Nb$_{3}$TaW$_{4}$ in No. 107 | WC (remark: doubtful: it includes the strain energy of another functional's geometry) | E$_{f}$ -0.06 eV atom⁻¹
Ag$_{2}$BaGa$_{4}$Pd in No. 166 | LDA (remark: doubtful: it includes the strain energy of another functional's geometry) | E$_{f}$ -0.32 eV atom⁻¹